Task: estimate the r2SCAN+D3(BJ) result for cubic bismuth sulfide (BiS2) (space group Pa-3, #205).
Answer: relative energy vs. the C2/m polymorph 336.1 meV per atom